DFT results

1. monoclinic Pd8Cu2Au3 (P2/m, No. 10): r²SCAN unscreened plasma energy of free electrons 3.63 eV, least unscreened plasma energy over polarisations 3.15 eV, plasmonic quality −ε1/ε2 at 633 nm 0.45, sunlight absorbed by an opaque piece 34 %, daylight through a 10 nm film 25 %, width of hyperbolic range 0.00 eV
2. orthorhombic VP4O12 (Pbcn, No. 60): r²SCAN+U other spins edge below the valence band top 0.95 eV, other spins edge above the conduction band bottom 0.78 eV
3. monoclinic CaLaMnTiO6 (Pc, No. 7): r²SCAN+U electrons per atom (filled shells, Ti 3d) 1.9, band centre from the valence band top (filled shells, Ti 3d) -4.54 eV, electrons per atom (filled shells, O 2p) 5.0, band centre from the valence band top (filled shells, O 2p) -3.61 eV
4. monoclinic LaTh4Se5 (C2/m, No. 12): r²SCAN+rVV10 interband ε2 (3 eV) 6.4, interband ε2 (5 eV) 5.9
5. orthorhombic Ti3Pt3Zn2 (Immm, No. 71): r²SCAN states at Fermi level with spin-orbit coupling 0.40 per eV per atom, cohesive energy with spin-orbit coupling 4.82 eV/atom
6. Ag2TiI6O18 (R-3): r²SCAN shifted to the HSE06 gap refractive index at long wavelengths 2.13, electronic permittivity 4.53, refractive index at 589 nm 2.20, birefringence at long wavelengths 0.019, birefringence at 589 nm 0.012, Abbe number 22
7. La3Al4Sn2 (P-62m): r²SCAN states at Fermi level with spin-orbit coupling 0.27 per eV per atom
8. monoclinic Pd4AuSb (C2/m, No. 12): r²SCAN mean interband ε2 from 800 to 2500 nm 37